First-principles data

[HSE06 ΔSCF on r2SCAN+rVV10 geometries] am-HfO2 with a surface F concentration of 6.7 at./nm², surface Hf atom (bonded to 5 O and F, and to C of the adsorbate; 3.4 Å below the adsorbate-free surface's top heavy atom) beside intact adsorbed Ru(EtCp)2, coverage 0.84 per nm² (remark: its lab check passed, but had no case like this; one small patch, and a learned potential made the glass; the surface is metastable, as it has a lower form; its calibration, in a metal, may not carry over; less sure, as electrons probably drifted into a level that the hole pulls down; less sure for a transition metal in a compound): Hf 4f7/2 BE (vs. E_vac of the adsorbate-free surface, one-point calibration to experiment) = 22.52 eV